With DFT (r2SCAN), we obtain for an O atom (neighbours Zn at 1.93 Å (which has 4 O), Zn at 1.99 Å (4 O), Zn at 2.17 Å (4 O), In at 2.21 Å (4 O); 2.41 Å from the defect) at an O vacancy holding two H (charge +1; as two H on metals; the missing O was bonded to 2 In, 1 Ga and 1 Zn; nearest metals In at 2.1 Å, Zn at 2.2 Å, Ga at 2.3 Å, In at 2.7 Å and Zn at 3.1 Å) in amorphous form of InGaZnO4 (remark: a learned potential made the glass; the structure isn't a minimum in HSE06; this form is never the stable one in HSE06) a Fermi contact coupling A_iso of ¹⁷O of -46.8 MHz, a ¹⁷O hyperfine principal value (smallest in magnitude) of -22.6 MHz, a ¹⁷O hyperfine principal value (intermediate in magnitude) of -22.8 MHz and a principal ¹⁷O hyperfine coupling constant of largest magnitude of -94.9 MHz.